bare Cu(111), HfCl4 adsorbed on a full inhibitor layer of trichloro(propyl)silane (bound by Si(nPr)Cl3 → SiC3H7Cl2* + Cl*; 2.0 per nm²), 1.48 nm² cell
functional: transition-state theory on optB88-vdW//r2SCAN+rVV10
remark: not checked against measurements; the adsorbed precursor has a lower state, perhaps behind a barrier; with estimated vibrations
log10(k_des/s⁻¹) for molecular desorption at 150 °C: 10.9
log10(k_des/s⁻¹) for molecular desorption at 250 °C: 12.0
log10(k_des/s⁻¹) for molecular desorption at 350 °C: 12.7

bixbyite indium oxide (Ia-3, No. 206), Ni incorporated on the In sublattice, charge 0, spin 1/2, on the In site with 6 O at a mean 2.18 Å, about Ci symmetry, nucleus: O with 3 In at 2.11 to 2.17 Å and 1 Ni at 2.18 Å, 2.18 Å from the atom with the most spin, mean of 2 alike
functional: r2SCAN on HSE06 geometries
remark: in a test radical the isotropic part was over 25% off the all-electron value
isotropic ¹⁷O hyperfine constant A_iso: -54.1 MHz
¹⁷O dipolar hyperfine coupling T (A∥ = a_iso + 2T): -14.3 MHz

dangling bond on a Si atom bound to one other Si and two O atoms in the vicinity of the SiO2 interface on (110) Si0.75Ge0.25 pseudomorphic to Si, 1.4 Å into the amorphous SiO2 from interface 1, total charge 0, reaction: Si-H + HF → Si-F + H2
functional: r2SCAN+rVV10
remark: one path at one site in one model; the products have a lower arrangement; not checked against measurements
product-state energy referenced to the isolated neutral passivated defect and gaseous HF: -1.15 eV

bare monoclinic HfO2(-111), intact adsorbed SiMe2(NMe2)2, coverage 0.76 per nm²
functional: r2SCAN on r2SCAN+rVV10 geometries
remark: at best metastable, as a reacted form is lower
adsorbate-induced VL shift vs. the surface before adsorption: -1.12 eV